Calculations on fluorinated m-HfO$_{2}$($\bar{1}$11) (18.3 F/nm²) with adsorbed NH (molecular adsorption, coverage 0.76 nm⁻²) with ωB97M-V//r²SCAN+rVV10 (remark: not checked against measurements; the surface is metastable, as it has a lower form; a bond of the surface opens) yield an adsorption energy (negative if bound) of -1.45 eV.
Calculations on In in place of one Cu atom 5.4 Å below the Cu(100) surface with r²SCAN+rVV10 on rescaled rev-vdW-DF2 geometries (remark: the same calculation in rev-vdW-DF2 missed its lab check on pure metals) yield a substitution energy (In taken from gaseous InH3 minus 3/2 H2, Cu returned to solid Cu) of -1.69 eV.
Calculations on GaAs (space group F-43m) doped with 8.1×10²⁰ cm⁻³ Cd occupying 3.7% of the Ga sublattice (regularly spaced neutral dopants, constrained to the pristine r2SCAN cell, no SO coupling) with HSE06 on r²SCAN geometries (remark: this method missed its lab check) yield a rise of the absorption edge (undoped host with as many holes in rigid bands) of 0.480 eV, an optical effective mass (undoped host with as many holes in rigid bands) of 0.408 m_e and a unscreened plasma energy (undoped host with as many holes in rigid bands) of 1.66 eV.
With HSE06 (relaxed in HSE06), we obtain for interstitial O in amorphous In-Ga oxide (In:Ga = 1:5) (at a site where it rests at charge 0 as a peroxide ion, with O bonded to Ga at 1.88 Å, In at 2.13 Å, and O bonded to Ga at 1.96 Å, Ga at 1.98 Å, Fermi level at the conduction band minimum, against ½O2) (remark: a learned potential made the glass; not checked against measurements, and a related check on crystals missed; one site in one model) a formation energy (charge 0) of 0.97 eV, a formation energy (charge -1) of -0.22 eV and a formation energy (charge -2) of -1.68 eV.
With DFT-LDA, we obtain for wz-Al$_{0.75}$Sc$_{0.25}$N with a cation-site Y concentration of 4.17% (stress-free, single Al$_{34}$Sc$_{12}$Y$_{2}$N$_{48}$ special quasirandom structure, collective polarization reversal through the hexagonal-BN-like intermediate) a spontaneous polarization (half the charge switched along c) of 113.1 μC/cm².
Calculations on randomly placed Al atoms on Ir sites in Ir (Fm-3m) (2.9 per 100 lattice sites) with r²SCAN on PBEsol geometries yield a density of states at the Fermi level of 0.84 states/(eV atom).
With DFT (r2SCAN), we obtain for an O atom (bonded to 3 In and 1 Zn; 3.32 Å from the defect) at an O vacancy holding one H (charge +1; as H on metal; the missing O was bonded to 2 In and 2 Zn; nearest metals Zn at 2.0 Å, In at 2.3 Å, Zn at 2.4 Å, In at 2.5 Å and Zn at 2.9 Å) in amorphous InGaZnO_x (In/Ga/Zn molar ratio 5/1/6) (remark: not checked against measurements; a learned potential made the glass; without the cell's charged background, about 0.2 eV higher per unit of positive charge; with the core hole its sign may differ) an initial-state O 1s binding-energy shift (relative to its element's mean in the defect-free film) of -0.12 eV and an initial-state O 1s binding-energy shift (relative to the same atom without the defect) of 0.07 eV.
Calculations on substitutional Ag on the Ga site in InGaZnO$_{4}$ (P2/m, monoclinic) (cation-ordered structure, lowest-energy configuration for each charge state) with DD-r²SCAN (remark: not checked against measurements) yield a lowest principal value of the elastic dipole (positive if it expands the crystal) (charge 0) of 4.1 eV, a middle principal value of the elastic dipole (positive if it expands the crystal) (charge 0) of 10.4 eV and a highest principal value of the elastic dipole (positive if it expands the crystal) (charge 0) of 11.8 eV.
With r²SCAN on r²SCAN+rVV10 geometries, we obtain for a wurtzite ZnO (0001) slab model (space group P63mc, 4 cation layers, no substrate) (2×2 supercell, 2 OH⁻ adsorbed on the positive surface and as many H⁺ on the negative surface per 36 Å² cell) (remark: not checked against measurements) a surface energy (mean of both faces, relative to the crystal and free H2O at 0 K) of 0.5 J/m2 and an energy relative to the bulk wurtzite (P63mc) phase and free H2O at 0 K of 138.6 meV per cation.
With DFT (r2SCAN), we obtain for an O atom (bonded to 1 In and 3 Zn; 3.89 Å from the defect) at an O vacancy (charge +2; the missing O was bonded to 1 In and 3 Zn; nearest metals Zn at 2.0 Å, Zn at 2.0 Å, Zn at 2.3 Å, In at 2.7 Å and In at 3.3 Å) in indium zinc oxide (amorphous, 2 In per 1 Zn) (remark: not checked against measurements; a learned potential made the glass; without the cell's charged background, about 0.2 eV higher per unit of positive charge; with the core hole its sign may differ) an initial-state O 1s binding-energy shift (relative to its element's mean in the defect-free film) of 0.06 eV and an initial-state O 1s binding-energy shift (relative to the same atom without the defect) of -0.11 eV.
With DD-RSH-CAM, we obtain for substitutional B on the O site in bixbyite Sc$_{2}$O$_{3}$ (remark: an unsure finite-size correction) a zero phonon line (hole capture at charge +4) of 3.80 eV, a relaxation energy (hole capture at charge +4) of 1.23 eV, a mean phonon energy (hole capture at charge +4) of 61 meV, a lower bound on the Huang Rhys factor (hole capture at charge +4) of 20.0, a classical barrier to nonradiative capture (hole capture at charge +4) of 1.35 eV and an emission peak if radiative (hole capture at charge +4) of 2.58 eV.
With RPA@PBEsol//r²SCAN+rVV10, we obtain for ZnEt2 adsorbed on α-cristobalite SiO2(101) with 2.4 OSiMe3 and 2.4 OH per nm² (molecular adsorption, coverage 0.61 nm⁻²) (remark: not checked against measurements; distant slab atoms move, so it may depend on the cell's size; one of several forms of this termination) an adsorption energy (negative if bound) of -0.53 eV.